Crystal	Symmetry	Functional	Remark	Top optical phonon [cm⁻¹]
ordered In0.5Al0.5P	#156	DFT (PBEsol)	without LO-TO splitting	430
LuOH	#216	DFT (PBEsol)	without LO-TO splitting	1107